First-principles data

According to Stillinger-Weber (force field), a two-dimensional crystal of MoTe$_{2}$ (under an in-plane biaxial strain of -0.5%) has a min. optical phonon freq. at Γ (imag. as negative) of 116.7 cm^-1.